Calculated properties

When interstitial hydrogen at the (101) twin boundary in NiSi (MnP structure type) (one solute atom per 1.01 nm²) is calculated with RPBE (remark: not checked against measurements; the fracture surfaces are metastable), the ΔW_sep per solute atom (Rice-Wang), solute at the most stable site of either fracture surface, negative for embrittlement is -0.70 eV.
We ran RPBE on Cu substituting for Ru at the Σ9 (221)[1-10] symmetric tilt grain boundary in CsCl-type RuAl (one solute atom per 0.80 nm²) (remark: not checked against measurements) and found that its ΔW_sep per solute atom (Rice-Wang), solute at the most stable site of either fracture surface, negative for embrittlement is -1.18 eV.
When Cl substituting for Ti at the coincidence interface of C54 TiSi2(001) with Si-terminated 3C-SiC(111) (one solute atom per 0.59 nm², matched at 3:7 surface cells, rotated by 10.7°, SiC strained by 1.6% and 1%, with a the shortest axis and c the longest) is calculated with DFT (r2SCAN) (remark: this method missed its lab check; an idealized interface, with no sites tried inside the SiC; the two sides sheared, so it depends on the coverage; includes a transfer of charge that parted faces wouldn't have), the solute-induced change in the work of separation per solute atom in the Rice-Wang model, solute on the SiC side after fracture (negative = embrittling) is -3.62 eV and the change in ideal work of separation per unit area on solute segregation, solute remaining on the SiC surface is -0.98 J m-2.
We ran DFT (PBEsol) on interfacial Ni in the Rh(111)/Si3N4(0001) coincidence interface (beta polymorph of Si3N4) (one solute atom per 1.56 nm², matched at 25:3 surface cells, rotated by 30°, Si3N4 strained by 2% and 2%) (remark: the same calculation in r2SCAN missed its lab check; an idealized interface, with no sites tried inside the Si3N4; includes a transfer of charge that parted faces wouldn't have) and found that its solute-induced change in the work of separation per solute atom in the Rice-Wang model, solute on the Si3N4 side after fracture (negative = embrittling) is 0.81 eV.
When chlorine atom replacing nickel at the Σ3 [1-10](112) symmetric tilt grain boundary in NiAl of CsCl type (one solute atom per 0.80 nm²) is calculated with RPBE (remark: not checked against measurements), the ΔW_sep per solute atom (Rice-Wang), solute at the most stable site of either fracture surface, negative for embrittlement is -4.80 eV.
When Cl at the Rh(111)/bcc Ta(110) coincidence interface (one solute atom per 0.75 nm², matched at 6:5 surface cells, rotated by 19.5°, Ta strained by -0.4% and -2.4%) is calculated with RPBE (remark: the same calculation in r2SCAN missed its lab check; an idealized interface, with no sites tried inside the Ta; the conductor would break within itself first), the Δ(2γ_int) per solute atom in the Rice-Wang model, solute on the Rh fracture surface (negative = embrittling) is -3.99 eV.
When tungsten at the coincidence-site-lattice interface between ruthenium (0001) and titanium (0001) (one solute atom per 1.01 nm², matched at 16:13 surface cells, rotated by 13.9°, Ti strained by 2.2% and 2.2%) is calculated with DFT (PBEsol) (remark: the same calculation in r2SCAN missed its lab check; an idealized interface, with no sites tried inside the Ti; the conductor would break within itself first), the Δ(2γ_int) per solute atom in the Rice-Wang model, solute on the Ru fracture surface (negative = embrittling) is -0.28 eV.
We ran DFT (PBEsol) on interstitial H at the metastable form of the coincidence interface of Al3Sc(111) with N-terminated wurtzite AlN(000-1) (one solute atom per 1.16 nm², matched at 4:13 surface cells, rotated by 13.9°, AlN strained by 3.2% and 3.2%) (remark: the same calculation in r2SCAN missed its lab check; an idealized interface, with no sites tried inside the AlN; the clean interface may be only metastable; the conductor would break within itself first; the fracture surfaces are metastable; includes a transfer of charge that parted faces wouldn't have) and found that its solute-induced change in the work of separation per solute atom in the Rice-Wang model, solute on the AlN side after fracture (negative = embrittling) is -2.01 eV.
When S substituting for Co at the coincidence interface of Si-terminated CoSi2(111) with N-terminated wurtzite AlN(000-1) (one solute atom per 1.10 nm², matched at 9:13 surface cells, rotated by 13.9°, AlN strained by 0.7% and 0.7%) is calculated with DFT (r2SCAN) (remark: this method missed its lab check; an idealized interface, with no sites tried inside the AlN; the conductor would break within itself first), the solute-induced change in the work of separation per solute atom in the Rice-Wang model, solute on the CoSi2 side after fracture (negative = embrittling) is -1.56 eV and the change in ideal work of separation per unit area on solute segregation, solute remaining on the CoSi2 surface is -0.23 J m-2.
When θ-CuAl2 (101)[010] STGB with interstitial H (one solute atom per 0.92 nm²) is calculated with DFT (r2SCAN) (remark: not checked against measurements; a lower structure of the clean boundary exists), the ΔW_sep per solute atom (Rice-Wang), solute at the most stable site of either fracture surface, negative for embrittlement is -0.65 eV, the W_sep(segregated) − W_sep(clean), solute at the lowest-energy site on either fracture surface is -0.11 J m-2 and the E_seg^FS (interstitial in bulk CuAl2 → lowest-energy site on either fracture surface, negative = bound) is -0.79 eV.
When Zn at the Σ13 (320)[001] symmetric tilt grain boundary in fcc Cu (one solute atom per 0.69 nm²) is calculated with DFT (r2SCAN) (remark: only its sign was checked against measurements), the ΔW_sep per solute atom (Rice-Wang), solute at the most stable site of either fracture surface, negative for embrittlement is -0.14 eV and the W_sep(segregated) − W_sep(clean), solute at the lowest-energy site on either fracture surface is -0.03 J m-2.
When O interstitial at the coincidence-site interface between Si-terminated CoSi2(111) and Ta-terminated WC-type TaN(0001) (one solute atom per 0.86 nm², matched at 7:12 surface cells, rotated by 10.9°, TaN strained by -2.2% and -2.2%) is calculated with DFT (PBEsol) (remark: the same calculation in r2SCAN missed its lab check; an idealized interface, with no sites tried inside the TaN; the conductor would break within itself first), the solute-induced change in the work of separation per solute atom in the Rice-Wang model, solute on the TaN side after fracture (negative = embrittling) is -2.90 eV.
When Cl substituting for Al at the metastable form of the coincidence interface of IrAl(110) with O-terminated α-quartz SiO2(0001) (one solute atom per 1.27 nm², matched at 10:6 surface cells, rotated by 0°, SiO2 strained by 1.4% and -0.6%) is calculated with RPBE (remark: the same calculation in r2SCAN missed its lab check; an idealized interface, with no sites tried inside the SiO2; the partner has distorted; the clean interface may be only metastable; a lower, rearranged form isn't counted; the conductor would break within itself first; the fracture surfaces are metastable; the bare oxygen-rich face may have a lower form), the solute-induced change in the work of separation per solute atom in the Rice-Wang model, solute on the IrAl side after fracture (negative = embrittling) is -4.64 eV.
We ran DFT (r2SCAN) on an interstitial F atom at the TiN(111)/C54-TiSi2(001) coincidence interface with Ti termination on the TiN side (one solute atom per 1.38 nm², matched at 7:19 surface cells, rotated by 4.2°, TiN strained by -3.1% and -3.6%, with a the shortest axis and c the longest) (remark: this method missed its lab check; an idealized interface, with no sites tried inside the TiN; may not be fully relaxed; the host has moments that may be an artifact; the interface was relaxed in a higher electronic state; the conductor would break within itself first) and found that its solute-induced change in the work of separation per solute atom in the Rice-Wang model, solute on the TiN side after fracture (negative = embrittling) is -2.33 eV and its change in ideal work of separation per unit area on solute segregation, solute remaining on the TiN surface is -0.27 J m-2.
We ran RPBE on S-for-Si substitution at the (103)[010] symmetric tilt grain boundary in WSi2 with the C11b structure (one solute atom per 1.00 nm²) (remark: not checked against measurements) and found that its ΔW_sep per solute atom (Rice-Wang), solute at the most stable site of either fracture surface, negative for embrittlement is -2.76 eV.
When Ag segregated at the Σ9 (114)[1-10] symmetric tilt grain boundary in bcc Mo (one solute atom per 0.84 nm²) is calculated with RPBE (remark: only its sign in r2SCAN was checked against measurements), the ΔW_sep per solute atom (Rice-Wang), solute at the most stable site of either fracture surface, negative for embrittlement is -1.32 eV.
When interfacial H in the Ir(111)/Si3N4(0001) coincidence interface (beta polymorph of Si3N4) (one solute atom per 1.60 nm², matched at 25:3 surface cells, rotated by 30°, Si3N4 strained by 3.2% and 3.2%) is calculated with DFT (r2SCAN) (remark: this method missed its lab check; an idealized interface, with no sites tried inside the Si3N4; includes a transfer of charge that parted faces wouldn't have), the solute-induced change in the work of separation per solute atom in the Rice-Wang model, solute on the Si3N4 side after fracture (negative = embrittling) is -0.66 eV and the change in ideal work of separation per unit area on solute segregation, solute remaining on the Si3N4 surface is -0.07 J m-2.
We ran RPBE on cobalt solute at the Σ11[1-10](113) symmetrical tilt grain boundary in face-centered cubic rhodium (one solute atom per 0.84 nm²) (remark: only its sign in r2SCAN was checked against measurements) and found that its ΔW_sep per solute atom (Rice-Wang), solute at the most stable site of either fracture surface, negative for embrittlement is -0.07 eV.
We ran RPBE on aluminum segregated at the Cu(111)∥C-terminated 3C-SiC(-1-1-1) coincidence interface (one solute atom per 0.72 nm², matched at 13:9 surface cells, rotated by 13.9°, SiC strained by -1.4% and -1.4%) (remark: the same calculation in r2SCAN missed its lab check; an idealized interface, with no sites tried inside the SiC) and found that its Δ(2γ_int) per solute atom in the Rice-Wang model, solute on the Cu fracture surface (negative = embrittling) is 0.19 eV.
When O at the Ir(111)/bcc Ta(110) coincidence interface (one solute atom per 0.77 nm², matched at 6:5 surface cells, rotated by 19.5°, Ta strained by 0.8% and -1.3%) is calculated with DFT (r2SCAN) (remark: this method missed its lab check; an idealized interface, with no sites tried inside the Ta; the conductor would break within itself first), the Δ(2γ_int) per solute atom in the Rice-Wang model, solute on the Ta fracture surface (negative = embrittling) is -1.55 eV and the areal change in interface separation energy caused by the solute, solute left on the Ta surface is -0.32 J m-2.
We ran DFT (r2SCAN) on copper at the coincidence-lattice interface between the (110) face of Mo and the (001) face of TiN (one solute atom per 0.84 nm², matched at 12:10 surface cells, rotated by 26.2°, TiN strained by -1.9% and -4.1%) (remark: this method missed its lab check; an idealized interface, with no sites tried inside the TiN; the fracture surfaces are metastable) and found that its solute-induced change in the work of separation per solute atom in the Rice-Wang model, solute on the TiN side after fracture (negative = embrittling) is 2.37 eV and its change in ideal work of separation per unit area on solute segregation, solute remaining on the TiN surface is 0.45 J m-2.
We ran RPBE on interstitial fluorine at the (113) twin boundary in C54 TiSi2 (one solute atom per 0.72 nm², with a the shortest axis and c the longest) (remark: not checked against measurements; the fracture surfaces are metastable) and found that its ΔW_sep per solute atom (Rice-Wang), as-cleaved solute site, negative for embrittlement is -1.89 eV.
When interstitial C at the coincidence interface of NiAl(110) with bcc Ta(110) (one solute atom per 0.70 nm², matched at 2:3 surface cells, rotated by 0°, Ta strained by 0.1% and 0.1%) is calculated with DFT (r2SCAN) (remark: this method missed its lab check; an idealized interface, with no sites tried inside the Ta; the conductor would break within itself first), the solute-induced change in the work of separation per solute atom in the Rice-Wang model, solute on the NiAl side after fracture (negative = embrittling) is 1.54 eV and the change in ideal work of separation per unit area on solute segregation, solute remaining on the NiAl surface is 0.35 J m-2.
We ran RPBE on W impurity at the coincidence interface of (110)-oriented Mo and (0001)-oriented Ti (one solute atom per 1.05 nm², matched at 15:14 surface cells, rotated by 0.4°, Ti strained by 1.4% and -0.6%) (remark: the same calculation in r2SCAN missed its lab check; an idealized interface, with no sites tried inside the Ti; the partner has distorted; a lower, rearranged form isn't counted; the host has moments that may be an artifact) and found that its Δ(2γ_int) per solute atom in the Rice-Wang model, solute on the Ti fracture surface (negative = embrittling) is 2.50 eV.